Calculated properties

When atomic Cl adsorbed on Ni/Si-terminated NiSi(111) precovered with 1.3 iPr-amd per nm² (1.54 nm² cell, iPr-amd: N,N'-diisopropylacetamidinate) is calculated with optB88-vdW//rev-vdW-DF2 (remark: the same calculation in rev-vdW-DF2 missed its lab check on clean surfaces), the chemisorption or physisorption energy (negative if bound) is -3.87 eV.
We ran HSE06-D3//r2SCAN+rVV10 on NiCp2 adsorbed on bare monoclinic HfO2(-111) (non-dissociative adsorption, θ = 0.76 nm⁻²) (remark: not checked against measurements) and found that its E_slab+ads − E_slab − E_ads,free is -1.12 eV.
When the Al(N(CH3)2)2Cl surface species on the Al-terminated (10-11) facet of Ni2Al3 is calculated with optB88-vdW//rev-vdW-DF2 (remark: the same calculation in rev-vdW-DF2 missed its lab check), the chemisorption or physisorption energy (negative if bound) is -3.48 eV and the formation energy (reference states: Al(s), CH4(g), NH3(g), HCl(g), H2(g)) is -1.62 eV.
We ran r2SCAN+rVV10//rev-vdW-DF2 on O3(ads) on Rh(211) with an initial EtCp coverage of 1.7 per nm² (surface cell area 1.78 nm²) (remark: the same calculation in rev-vdW-DF2 missed its lab check on clean surfaces; the energy of spin polarization is rev-vdW-DF2's; includes a transfer of charge that depends on the cell, and is probably overstated; an adsorbed state may be short-lived; only a state on top of the layer, and a chemisorbed one may have been missed; it may split as it lands; the slab's lower magnetic state isn't used) and found that its chemisorption or physisorption energy (negative if bound) is -0.85 eV.
We ran optB88-vdW//rev-vdW-DF2 on CH3OH* on hfac-precovered Ru(0001) (1.3 hfac/nm²) (1.59 nm² cell, hfac: hexafluoroacetylacetonate) (remark: the same calculation in rev-vdW-DF2 missed its lab check on clean surfaces) and found that its chemisorption or physisorption energy (negative if bound) is -1.24 eV.
We ran RPBE//rev-vdW-DF2 on Al(C2H5)3 on Al-terminated Al3Ta(110) with 5.0 preadsorbed C2H5 per nm² (surface cell area 1.4 nm²) (remark: the same calculation in rev-vdW-DF2 missed its lab check on clean surfaces; it may split as it lands) and found that its chemisorption or physisorption energy (negative if bound) is 0.29 eV.
We ran RPBE//rev-vdW-DF2 on Mo((CH3)3CN)2(N(CH3)2)2 adsorbed on Mo(321) precovered with 7.8 O per nm² (surface cell area 1.67 nm²) (remark: the same calculation in rev-vdW-DF2 missed its lab check on clean surfaces; the layer rearranges into a higher form than its reference, and a lower one may exist; it may split as it lands) and found that its chemisorption or physisorption energy (negative if bound) is 1.54 eV.
When Al(CH3)2Cl on Al/Ni-terminated NiAl(110) with 3.0 Me-amd nm⁻² preadsorbed (1.64 nm² cell, Me-amd: N,N'-dimethylacetamidinate) is calculated with optB88-vdW//rev-vdW-DF2 (remark: the same calculation in rev-vdW-DF2 missed its lab check on clean surfaces), the chemisorption or physisorption energy (negative if bound) is -0.63 eV.